DFT results

When AuPd₇ (space group Fm-3m, #225) is calculated with LDA, the density of states within about 0.2 eV of the Fermi level is 1.671 states/eV per atom. We ran HSE06 on δ-Ni₃Ta and found that its density of states within about 0.2 eV of the Fermi level is 0.386 states/eV per atom. When FeAlSr₆O₂ (space group Fm-3m, #225) is calculated with optB88-vdW+U, the density of states within about 0.2 eV of the Fermi level is 1.222 states/eV per atom, the spin polarisation near the Fermi level is -62.94 % and the largest spin moment on one atom is 3.558 μB. When Cu₂Pd₃Mg (space group P-3m1, #164) is calculated with PBEsol+SOC, the density of states within about 0.2 eV of the Fermi level is 0.226 states/eV per atom. We ran LDA on PbGe₂Si₅ (space group Cm, #8) and found that its density of states within about 0.2 eV of the Fermi level is 0.041 states/eV per atom. We ran r2SCAN on SnGa₂AgSr (space group Imm2, #44) and found that its density of states within about 0.2 eV of the Fermi level is 0.296 states/eV per atom, its Drude plasma energy (mean over directions) is 5.086 eV and its resistivity times mean free path, ρλ (mean over directions) is 18.31 10⁻¹⁶ Ω m². When PdNbGe (space group I4mm, #107) is calculated with r2SCAN+SOC, the density of states within about 0.2 eV of the Fermi level is 0.657 states/eV per atom and the mean Fermi velocity is 3.519 10⁵ m/s. When Au₂Pd₃Zr (space group Cmmm, #65) (+1% biaxial strain in the (001) plane) is calculated with HSE06, the density of states within about 0.2 eV of the Fermi level is 0.275 states/eV per atom, the energy relative to the unstrained cell is 2.042 meV/atom and the mean in-plane stress, positive in tension is 1.834 GPa. When Sn₂Pd₂Ba (space group C2/m, #12) is calculated with HSEsol, the density of states within about 0.2 eV of the Fermi level is 0.444 states/eV per atom. When Sn₂Al₃CoSc₃ (space group P-62m, #189) is calculated with r2SCAN, the density of states within about 0.2 eV of the Fermi level is 0.337 states/eV per atom. We ran r2SCAN on TiW₂SiC₄ (space group P3m1, #156) (-1% biaxial strain in the (0001) plane) and found that its density of states within about 0.2 eV of the Fermi level is 0.455 states/eV per atom, its energy relative to the unstrained cell is 2.555 meV/atom and its mean in-plane stress, positive in tension is -3.448 GPa. When FeTaF6 (space group Fm-3m) is calculated with PBEsol, the density of states within about 0.2 eV of the Fermi level is 0.600 states/eV per atom, the spin polarisation near the Fermi level is -100 % and the largest spin moment on one atom is 3.285 μB. We ran PBEsol on AgCuBeGeTe₄ (space group I-4, #82) and found that its density of states within about 0.2 eV of the Fermi level is 0.226 states/eV per atom. When AgPd₂W (space group P4/mmm, #123) (-0.75% biaxial strain in the (001) plane) is calculated with HSE06, the density of states within about 0.2 eV of the Fermi level is 0.354 states/eV per atom, the mean Fermi velocity is 7.061 10⁵ m/s, the energy relative to the unstrained cell is 2.059 meV/atom and the mean in-plane stress, positive in tension is -2.283 GPa. When In₂BC₂ (space group I4/mmm, #139) is calculated with optB88-vdW, the density of states within about 0.2 eV of the Fermi level is 0.192 states/eV per atom. We ran PBEsol on Hf₃SiC (space group Cmcm, #63) and found that its density of states within about 0.2 eV of the Fermi level is 0.522 states/eV per atom. When Cu2HgSiSe2Te2 (space group Fmm2) is calculated with WC, the density of states within about 0.2 eV of the Fermi level is 0.077 states/eV per atom. When InGaAsSb (space group P4mm) is calculated with HSE06, the density of states within about 0.2 eV of the Fermi level is 0.323 states/eV per atom and the mean Fermi velocity is 9.001 10⁵ m/s. When Al₂CuPd (space group P4/mmm, #123) is calculated with AM05, the density of states within about 0.2 eV of the Fermi level is 0.197 states/eV per atom and the mean Fermi velocity is 11.54 10⁵ m/s. When Sc₂GeSe (space group R-3m, #166) (+3.38% shear strain between [0001] and [1-100]) is calculated with r2SCAN+D3(BJ)+SOC, the density of states within about 0.2 eV of the Fermi level is 0.164 states/eV per atom, the mean Fermi velocity is 5.654 10⁵ m/s, the energy relative to the unstrained cell is 5.065 meV/atom and the shear stress is 2.388 GPa. We ran r2SCAN on Nb4WCN4 (space group P-6m2) and found that its density of states within about 0.2 eV of the Fermi level is 0.240 states/eV per atom. We ran HISS on TaTiW (space group Imma) (on the lattice of ZrTiW) and found that its density of states within about 0.2 eV of the Fermi level is 0.718 states/eV per atom. We ran rMS-RPBEl on TaZrBa₂O₆ (space group P4/mmm, #123) and found that its density of states within about 0.2 eV of the Fermi level is 0.218 states/eV per atom. When GaY₃N (space group Pm-3m, #221) (+0.8% uniaxial strain along [001]) is calculated with r2SCAN+SOC, the density of states within about 0.2 eV of the Fermi level is 0.370 states/eV per atom, the energy relative to the unstrained cell is 0.778 meV/atom and the uniaxial stress, positive in tension is 1.451 GPa.